InGaZnO<sub>4</sub> (amorphous, quench rate = 270 K/ps), O atom (neighbours Ga at 1.84 Å (which has 4 O), Ga at 2.00 Å (4 O), In at 2.21 Å (5 O); 2.5 Å from the defect) at an O vacancy (charge +1; the missing O was bonded to 1 In and 2 Ga; nearest metals Ga at 1.5 Å, Ga at 1.7 Å, In at 2.4 Å, In at 3.4 Å and In at 3.7 Å) by LAK on r2SCAN geometries (remark: not checked against measurements; a learned potential made the glass; this form is never the stable one in HSE06) -> A<sub>iso</sub>(¹⁷O) -135 MHz, principal ¹⁷O HFCC (smallest in magnitude) -120 MHz, intermediate-magnitude ¹⁷O A-tensor principal component -120 MHz, principal ¹⁷O HFCC (largest in magnitude) -166 MHz